Calculations on a substrate-free Hf0.5Zr0.5O2 film 6 cation layers thick, cut parallel to the (-111) plane of the monoclinic P21/c crystal (Hf and Zr in alternate planes, bare, doped with 2 La for Hf and 1 O vacancy per 44 Å² cell, dopants in the middle layers) with one-shot HSE06 on r2SCAN+rVV10 orbitals and geometries (remark: not checked against measurements) yield a solution energy (hexagonal La2O3 consumed, monoclinic HfO2 formed) of 0.987 eV per La. Calculations on a polar o-phase (Pca21) HfO2 (100) film with 6 layers of metal ions and vacuum on both sides (polar axis c, 1×2 cell, bare, doped with 1 La for Hf and 1 interstitial H per 51 Å² cell, dopants in the outermost cation layer) with one-shot HSE06 on r2SCAN+rVV10 orbitals and geometries (remark: not checked against measurements; the doped film is only metastable) yield an E_sol vs. La2O3 (hexagonal, consumed), H2O (consumed) and HfO2 (monoclinic, released) of -2.015 eV per La.